## In2N5Sc3 in C2/m
HSE06 results
calculated band gap: 2.6 eV

## CdZn2HgSTe3 in Amm2
HSE06 results
calculated band gap: 0.9 eV

## B6NP5 in Pmm2
PBEsol results
mean electron effective mass: 0.40 electron masses

## MgY2SiO6 in R-3
HSE06 results
lattice constant a: 5.302 Å
lattice constant c: 12.59 Å
density: 5.301 g/cm³
mean distance to the nearest neighbour: 1.898 Å
mean distance from Y to its 3 nearest neighbours: 2.235 Å

## BrIS2Y2 in Pmm2
rVV10 results
remark: doubtful
hole mass (harmonic mean over directions): 1.033 m_e

## MoV in P4/nmm
PBEsol results
remark: without LO-TO splitting
highest zone-center phonon frequency: 325 cm⁻¹

## Pt3Se2 in R32
N12 results
formation energy: -0.1 eV per atom

## Rh2Ta in P63/mmc
r2SCAN results
formation energy: -0.5 eV per atom